| Compound | Symmetry | Case | Method | Remark | Result |
|---|---|---|---|---|---|
| AlIn3O6 | R3 | - | GGA-PBEsol | - | mean electron effective mass 0.20 m_e |
| Ni6B2Pb5 | P-62m | - | GGA-PBE | - | lattice constant a 6.747 Å; lattice constant c 5.495 Å |
| Cr6Fe16Si7 | Fm-3m | - | GGA-PBE | - | net magnetic moment 0.96 μB/atom |
| MgSe2Zn | R3m | - | PET-OMAD-S+D3(BJ) (machine-learned potential) | - | bulk modulus 57 GPa |
| PtSiZr | F-43m | - | GGA-PBEsol | - | bulk modulus 174 GPa |
| CoO6RuSb2 | P4mm | - | r2SCAN+rVV10 | doubtful: it includes the strain energy of another functional's geometry | formation energy -1.08 eV/atom |
| Se4SnTi | P3m1 | under biaxial strain of -1% in the (0001) plane | DFT-LDA | - | calculated band gap 0.00 eV |
| Ba2MnO6Sn | P4/mmm | - | AM05 | not the ground state | density of states at the Fermi level 0.188 states/eV per atom; spin polarisation near the Fermi level 99.97 %; largest spin moment on one atom 2.781 μB |